formula; space group; functional; volume [Å³/atom]
CaPdO3; Cmcm, No. 63; PBEsol; 11
V3PN; Cmcm; PET-MAD-S 1.6 (machine-learned potential); 11